Formula & Symmetry & System & Functional & Result \\
\hline
hexagonal LaCdSn & P63/mmc & - & r2SCAN & formation energy per atom -0.7 eV atom⁻¹ \\
triclinic Cr7O12 & P1 & - & r2SCAN+U & ρ 4.88 g/cm³; energy relative to competing phases 77 meV/atom; density of states at the Fermi energy 0.30 per eV per atom \\
tetragonal CaPdH2 & P4/mmm & - & r2SCANh & computed band gap 0.0 eV \\
orthorhombic NbBr3 (niobium tribromide) & Pmmn & - & r2SCAN+D4 & total magnetic moment per atom 0.0 μB per atom \\
NaPuF4 & P3 & - & r2SCAN & ρ 7.10 g/cm³; energy relative to competing phases 12 meV/atom; cohesive energy 5.07 eV atom⁻¹ \\
Ba3InRu2O9 & P63/mmc & - & r2SCAN & total magnetic moment per atom 0.0 μB per atom \\
tetragonal Re8In2P & P4/mmm & - & r2SCAN & modulus of elasticity in shear 55 GPa; Young's modulus of elasticity 153 GPa \\
tetragonal Ti4O5 & I4/m & compare: mixture & PBE & DFT-PBE atomic volume 10.19 Å^3/atom; energy of formation calculated with the PBE functional -2.697 eV atom⁻¹ \\
CsMoF6 & C2/m & - & PBE & ρ 3.47 g/cm³; energy relative to competing phases -74 meV/atom; cohesive energy 4.45 eV atom⁻¹ \\
tetragonal Tl2Si2S5 & I-4 & - & r2SCAN & ρ 3.78 g/cm³; cohesive energy 3.84 eV atom⁻¹ \\
cubic TiVZnGa & F-43m & - & r2SCAN & formation energy per atom 0.0 eV atom⁻¹ \\
orthorhombic Sr2Fe3O3S2 & Pbam & - & r2SCAN & ρ 5.08 g/cm³; energy relative to competing phases 74 meV/atom; cohesive energy 4.97 eV atom⁻¹ \\